Calculated properties

Within r²SCAN, MnRh5Se8 [F-43m] is found to have a width of the fully spin-polarized energy window below the VBM of 0.03 eV and a fully spin-polarised energy range at the bottom of the conduction band of 0.43 eV.
Within r²SCAN, La2Ga3Si [P-6m2, No. 187] is found to have a Drude plasma frequency of 3.80 eV, a Fermi velocity v_F (rms) of 5.79 ×10⁵ m/s, a ρλ of 20.2 ×10⁻¹⁶ Ω m², a lowest plasma frequency ω_p of 3.11 eV, a maximum Drude plasma frequency of 4.11 eV and a figure of merit ρλ along the optimal transport axis of 17.7 ×10⁻¹⁶ Ω m².